Calculations on Li4IrO4 in I4/m, no. 87 with HSE06 (remark: not the ground state; doubtful) yield a largest single-site spin moment (m_max) of 1.540 μ_B.
Calculations on a (110)-oriented BaCd2 surface in Imma, no. 74 (8.8-Å-thick slab) with HSE06 yield a workfunction of 2.77 eV.
With r2SCAN, we obtain for YPdGa in Pnma, no. 62 a unit cell dimension a of 6.995 Å, a cell parameter along the b axis of 4.460 Å, a c-axis length of 7.537 Å, a mass density of 7.487 g/cm³, a mean nearest-neighbour distance of 2.698 Å and a shortest interatomic distance of 2.586 Å.
With MACE-MPA-0 (machine-learned potential), we obtain for a (0001)-oriented neptunium trichloride surface in P63/m, no. 176 (4.2-Å-thick slab) a surface energy of 0.00 J m⁻².